Calculations on a Si dangling bond (backed by three Si) near the interface of Al2O3 on Si(001) (0.9 Å into the Si from interface 1, the upper (001) face of Si against Al2O3, total charge 0, reaction: Si-H + NH3 → Si-NH2 + H2) with HISS (remark: one path at one site in one model; an end point may not be fully relaxed; not checked against measurements) yield a final-state energy relative to the isolated neutral passivated site and gas-phase NH$_3$ of 0.27 eV.